- Ag8SF6 (R-3), +0.5% biaxial strain in the (10-10) plane: r2SCAN lattice constant c 9.936 Å, density 7.006 g/cm³, mean distance to the nearest neighbour 2.209 Å, shortest distance from Ag to its first shell of neighbours 2.176 Å, longest distance from Ag to its first shell of neighbours 2.294 Å, strain normal to the (10-10) plane -0.827 %
- Zr4AgGa intermetallic (I422, tetragonal), -0.8% uniaxial strain along [100]: HISS volume 20.8 Å³/atom
- K2PdH6 (Fm-3m): PBEsol Poisson's ratio (Hill average) 0.269, longitudinal speed of sound in a polycrystal 3.468 km/s, transverse speed of sound in a polycrystal 1.950 km/s, elastic Debye temperature 264.0 K
- Sr2Zn3Al intermetallic (P-6m2, hexagonal): r2SCAN+SOC density of states within about 0.2 eV of the Fermi level 0.626 states/eV per atom
- AgNi3AuSn intermetallic (R3m, rhombohedral): HSE06 volume 15.0 Å³/atom
- In4NP2As (P3m1, trigonal): PBEsol elastic constant C44 24.57 GPa, Poisson's ratio (Hill average) 0.324, Vickers hardness (empirical estimate) 4.213 GPa, longitudinal speed of sound in a polycrystal 4.451 km/s, transverse speed of sound in a polycrystal 2.271 km/s, elastic Debye temperature 264.8 K
- Cs2PtCl2Br2 (Pmm2, orthorhombic): HSE06 calculated band gap 3.38 eV
- Zr5Ru3 intermetallic (P4/mmm, tetragonal), -1.5% uniaxial strain along [110]: HSE06 volume 18.4 Å³/atom
- NaLiSrSiO4 (I-4, tetragonal), -3% biaxial strain in the (001) plane, other dimensions held: HSE06 calculated smallest direct gap 7.195 eV
- Al6N5As (P31m): PBEsol bulk modulus 166 GPa
- magnesium zinc cadmium sulfide (Mg4ZnCdS6) (C2/m, monoclinic), at 5 GPa: r2SCAN volume 16.9 Å³/atom
- Si2Ge3C (Imm2, orthorhombic), at 20 GPa: LDA (remark: without LO-TO splitting) top optical phonon 759 cm-1
- Rb2CsKAg4Se4 (C2/m, monoclinic): HSE06 lowest optical phonon at the zone centre (negative if imaginary) 36.30 cm⁻¹
- Li2TlAsSe4 (I-42m): MACE-MPA-0 (machine-learned potential) volume 26.8 Å³/atom
- Mg4SSe3 (Cm, monoclinic): r2SCAN volume 25.3 Å³/atom
- rubidium thallium bromide (Rb4TlBr5) (I4, tetragonal): PBEsol energy of formation -1.67 eV/atom
- GaAl3PAs3 (P3m1): PBEsol lowest optical phonon at the zone centre (negative if imaginary) 52.30 cm⁻¹
- NiB (nickel monoboride) (P63/mmc, hexagonal): HSE06 density of states within about 0.2 eV of the Fermi level 0.300 states/eV per atom, mean Fermi velocity 6.814 10⁵ m/s
- RuNi3Al4 intermetallic (Im-3m, cubic): PBEsol (remark: without LO-TO splitting) top optical phonon 400 cm-1
- GaTaO4 (Cmmm): PBEsol bulk modulus 206 GPa
- TiIrAl2 (Cmmm): MS0 density of states within about 0.4 eV of the Fermi level 0.582 states/eV per atom
- Mg2NiPd3Al2 intermetallic (I4mm, tetragonal): LAK (remark: doubtful: it includes the strain energy of another functional's geometry) energy of formation -0.62 eV/atom
- scandium aluminum nitride (Sc2AlN3) (I4/mmm, tetragonal): r2SCAN (remark: doubtful: two programs disagree under PBEsol) lowest optical phonon at the zone centre (negative if imaginary) -28.37 cm⁻¹
- InGa4P2As3 (R3m, rhombohedral), +2.4% biaxial strain in the (0001) plane, other dimensions held: MACE-MPA-0 (machine-learned potential) lowest optical phonon at the zone centre (negative if imaginary) 40.18 cm⁻¹
- In2B3As4Sb (Cm, monoclinic): PBEsol lowest optical phonon at the zone centre (negative if imaginary) 33.94 cm⁻¹
- CSi3Ge4 (R3m): PBEsol density of states within about 0.2 eV of the Fermi level 0.066 states/eV per atom
- Sr2PdO4 (Cmmm): r2SCAN energy of formation -1.98 eV/atom
- NaCaClBr2 (Cmcm, orthorhombic): r2SCAN density 3.081 g/cm³, mean distance to the nearest neighbour 2.820 Å, lattice constant a 4.140 Å, lattice constant b 13.42 Å, lattice constant c 10.02 Å, mean distance from Na to its 8 nearest neighbours 3.189 Å
- Mg6LaSc intermetallic (P4/mmm, tetragonal): HSE06 calculated band gap 0.00 eV
- Mn3Ni intermetallic (Pm-3m, cubic): GAM (remark: doubtful: a missing or small moment may come from starting with too little spin, or none) energy of formation 0.48 eV/atom
- BClBrI (P21/m), at 3 GPa: HSE06+D3 lowest optical phonon at the zone centre (negative if imaginary) 34.73 cm⁻¹
- HgSn3Te3Se (Amm2), on the lattice of PbSn3Te3Se: r2SCAN (remark: without LO-TO splitting) top optical phonon 141 cm-1